Computed values

formula & case & functional & remark & dispersion (1 s.d.) of gallium 2p core-level shifts among the 8 such sites occupied by gallium [eV] \\
\hline
Ga-Zn-O in the amorphous phase (Ga:Zn at. ratio 5:1) & nearest metal to an H on metal at an O vacancy holding two H (charge +2) & LAK ΔSCF on r2SCAN geometries & not checked against measurements; a learned potential made the glass & 0.24 \\